DFT results

According to DFT-LDA, RbCdGaBr6 (P312) has an electron effective mass of 0.49 electron masses.
According to rVV10, H$_{5}$NBr$_{2}$ (Imm2, orthorhombic) has an electron effective mass of 0.36 electron masses.
According to r²SCAN, YAuOSe (P4/nmm, tetragonal) has an electron effective mass of 0.21 electron masses.
According to HSE, lutetium orthoniobate (F$\bar{4}$3m, cubic) has an electron effective mass of 0.75 electron masses.
According to r²SCAN, FrTlInCl$_{3}$ (Cmmm, orthorhombic) has an electron effective mass of 0.56 electron masses.
According to r2SCAN+rVV10, AlGaV$_{2}$O$_{8}$ (Cm, monoclinic) (remark: doubtful) has an electron effective mass of 2.20 electron masses.
At the TASK level, KNa$_{2}$BP$_{2}$ (I4/mmm, tetragonal) shows an electron effective mass of 0.71 electron masses.
At the r²SCAN level, Cu2ZnSiSTe3 (Cm) shows an electron effective mass of 0.25 electron masses.
At the GGA-PBEsol level, Na$_{2}$LiInBr$_{6}$ (R3, rhombohedral) shows an electron effective mass of 0.60 electron masses.
At the TASK level, lithium zinc phosphide (P4/nmm, tetragonal) (remark: doubtful) shows an electron effective mass of 0.27 electron masses.
According to DFT-LDA, SrLiN (I4mm, tetragonal) has an electron effective mass of 0.26 electron masses.
According to r²SCAN, SrPdH$_{2}$ (R$\bar{3}$m, rhombohedral) has an electron effective mass of 0.27 electron masses.
At the HLE16 level, Ba$_{2}$LaAuO$_{6}$ (Fm$\bar{3}$m, cubic) (remark: doubtful) shows an electron effective mass of 0.60 electron masses.
According to r2SCAN+D3(BJ)-ATM, RbAgPtF$_{6}$ (P312, trigonal) (remark: doubtful) has an electron effective mass of 5.21 electron masses.
At the TASK level, PCl$_{2}$Br (P1, triclinic) shows an electron effective mass of 0.52 electron masses.
At the GGA-PBEsol level, MgBeSi$_{2}$As$_{4}$ (I$\bar{4}$, tetragonal) shows an electron effective mass of 0.44 electron masses.